Calculated properties

Trimethylgallium adsorbed on a full inhibitor layer of (dimethylamino)trimethylsilane (bound by SiMe3(NMe2) + H* → SiC3H9* + C2H7N; 2.5 per nm²) on amorphous HfO2 with 6.7 OH per nm² (1.19 nm² cell) was studied in HSE06-D3(BJ)//r²SCAN+rVV10 (remark: not checked against measurements; one patch of a glass that a learned potential made), where its non-dissociative adsorption energy (negative if bound) equals -0.86 eV. The reaction Ru(cymene)(chd) → Ru(cymene)* + chd* (Ru(cymene)(chd) = (1,3-cyclohexadiene)(p-cymene)ruthenium) at a full inhibitor layer of bis(dimethylamino)dimethylsilane (bound by SiMe2(NMe2)2 → SiC4H12N* + C2H6N*; 1.1 per nm²) on TiN (100), bare (1.78 nm² of surface per supercell) was studied in r²SCAN+rVV10 (remark: not checked against measurements; a spectator ligand has slipped on or left its metal; other bonds change too), where its ΔE_r for forming the adsorbed products from the non-interacting reactants equals 0.23 eV. The reaction [C2H6N]* + Ru(EtCp)2 → EtCp* + [C2H6N]Ru(EtCp) (Ru(EtCp)2 = bis(ethylcyclopentadienyl)ruthenium) at a full inhibitor layer of (dimethylamino)trimethylsilane (bound by SiMe3(NMe2) → SiC3H9* + C2H6N*; 0.7 per nm²) on dried amorphous SiO2, with strained, exposed Si and 1.4 free OH per nm² (1.45 nm² cell, gas at 10 Pa) was studied in transition-state theory on rev-vdW-DF2//r²SCAN+rVV10 (remark: not checked against measurements; a higher saddle may lie on the way; from a constrained structure, not a true saddle; one patch of a glass that a learned potential made; the slab has a lower form; with estimated vibrations), where its log10 of the surface reaction rate constant relative to the adsorbed state, k in s⁻¹, T = 250 °C equals -30.5. Within transition-state theory on rev-vdW-DF2//r²SCAN+rVV10, the reaction HfCl4 → HfCl3* + Cl* at a full inhibitor layer of (dimethylamino)trimethylsilane (bound by SiMe3(NMe2) → SiC3H9* + C2H6N*; 1.1 per nm²), less one molecule per cell, on Ru(0001) surface covered by a quarter monolayer of oxygen on hcp sites in a (2×2) pattern (10 Pa gas pressure, 1.76 nm² cell) (remark: not checked against measurements; with estimated vibrations) is found to have an Arrhenius activation energy of the reaction from the adsorbed state at 250 °C of 0.53 eV, a log10 of the surface reaction rate constant relative to the adsorbed state, k in s⁻¹, T = 250 °C of 8.0, a log10 of the rate constant of the reverse reaction in s⁻¹ at 250 °C of 10.3 and a log10 of the site-normalised forward rate (s⁻¹) at 250 °C, reverse step neglected of 4.1. The reaction MoCl5 → MoCl4* + Cl* at a full inhibitor layer of benzoic acid (bound by PhCOOH → C7H5O2* + ½ H2; 2.0 per nm²) on bare W(110) (1.48 nm² cell, gas at 10 Pa) was studied in transition-state theory on optB88-vdW//r²SCAN+rVV10 (remark: not checked against measurements; the inhibitors move aside, over an unknown barrier; the product can fall back, so it assumes a further step that takes 1 s; with estimated vibrations), where its log10 of net reaction events per site per second at 250 °C, disregarding competing reactions equals -1.3, its log10 of net reaction events per site per second at 400 °C, disregarding competing reactions equals -3.5 and its log10 of net reaction events per site per second at 550 °C, disregarding competing reactions equals -5.3. Within r²SCAN+rVV10, tricarbonyl(1,3-cyclohexadiene)ruthenium adsorbed on a full inhibitor layer of 3-hexyne (bound by hexyne → C6H9* + ½ H2; 2.7 per nm²) on bare Cu(111) (1.48 nm² cell) is found to have a minimum O(molecule)–Cu(surface) distance of 3.00 Å, a h(Ru) of the precursor above the uppermost heavy atom of the unperturbed layer of 1.8 Å and a net molecular charge in the adsorbed state (Bader partitioning) of -0.04 e.